Simulation summary

1. 1T-HfSe2 monolayer, free-standing, with adjacent upper-face and lower-face Se vacancies at minimum separation and one Sn atom: r2SCAN+rVV10 (remark: this method missed its lab check; may not be converged; the empty opening is metastable) E_ads at the most favorable site, referenced to the isolated atom, positive for binding 3.56 eV, energy at the penetration transition state, referenced to the free atom -3.15 eV, energy at the most stable site relative to bulk Sn -0.17 eV, energy of the penetration transition state referenced to bulk Sn 0.24 eV, ΔE at the most stable site, relative to an adatom on the defect-free sheet -1.62 eV, transition-state energy for passing through the sheet, relative to an adatom on the pristine sheet -1.21 eV
2. aluminum [Fm-3m, no. 225], pair of substitutional copper atoms on the Al sublattice, 108-site cell, d_pair = 2.89 Å, site-to-site distance 2.82 Å, 4 host neighbors in common: RPBE on rescaled r2SCAN geometries (remark: the same calculation in r2SCAN missed its lab check on indium's pairs in Cu and Ag; may not be converged with the k-mesh) Eb (positive if bound) 0.044 eV
3. one Sc atom on a free-standing pristine MoTe2 monolayer with the trigonal prismatic 1H structure: HSE06+rVV10 on r2SCAN+rVV10 geometries (remark: the same calculation in r2SCAN+rVV10 missed its lab check; at its deepest site the atom has taken the place of one Mo, which it pushed off) E_ads at the most favorable site, referenced to the isolated atom, positive for binding 3.90 eV
4. Ru [P63/mmc], Ti-O pair (Ti on Ru's site and interstitial O), 96-site supercell: RPBE on rescaled r2SCAN geometries (remark: not checked against measurements) Eb of the most stable configuration found (Eb > 0 for attraction) 0.984 eV
5. nickel monoaluminide [Pm-3m, no. 221], complex of substitutional Ru_Ni with off-centre O_Ni, CsCl structure type, 108-site cell, separated by 4.34 Å (4.96 Å between the unrelaxed lattice sites), 1 common host neighbour(s), O with 4 Al and 1 Ni neighbours: r2SCAN (remark: not checked against measurements; may include binding to the vacancy beside O) Eb (positive if bound) 0.050 eV
6. molybdenum [Im-3m, no. 229], C_i-H_i defect pair, 108-site supercell, C–H distance 2.43 Å, 2 shared host neighbors, C coordinated by 6 Mo and H by 4 Mo: r2SCAN (remark: not checked against measurements; the interaction reaches far, so further shells and periodic images may matter) Eb (positive if bound) -0.005 eV
7. one V atom on free-standing single-layer 1H-MoS2 with a lone substitutional Re on one Mo position: r2SCAN+rVV10 (remark: this method missed its lab check; a lower state that displaces an atom of the sheet isn't counted) E_ads at the most favorable site, referenced to the isolated atom, positive for binding 3.31 eV, energy at the most stable site relative to bulk V 1.60 eV, ΔE at the most stable site, relative to an adatom on the defect-free sheet -0.87 eV
8. one H atom on free-standing graphene with a divacancy whose 4 rim atoms are replaced by N and O in turn: HSE06-D3(BJ) on r2SCAN+rVV10 geometries (remark: barely checked against measurements) binding energy Eb at the lowest-energy site (with respect to the isolated atom, positive for binding) 3.17 eV, formation energy at the deepest site with ½ H2 as reference -0.91 eV, energy of the deepest site relative to adsorption on the pristine sheet -2.39 eV